surface reaction HCO_ads → CH_ads + O_ads on single-crystal Ru(0001) by optB88-vdW//rev-vdW-DF2 (remark: the same calculation in rev-vdW-DF2 missed its lab check) => activation barrier from the adsorbed reactant 0.83 eV